First-principles data

Compound  Space group  Case  Theory  E$_{form}$ [eV]
ordered W$_{0.5}$Mo$_{0.5}$N  No. 156  neutral N vacancy ($\mathrm{V_{N}}$) (site 4 of 4), under -2% of biaxial strain in the (0001) plane, 32-atom cell, from the pure elements  MACE-MPA-0 (machine-learned potential)  1.42